First-principles data

| compound | space group | system | method | distance between the film's outermost nuclei other than H [Å] | shortest distance between two atoms other than H [Å] |
|---|---|---|---|---|---|
| 3C-SiC | F-43m | (110) surface, 6.2 Å film, hydrogen-capped | DFT-PBE | 4.617 | 1.875 |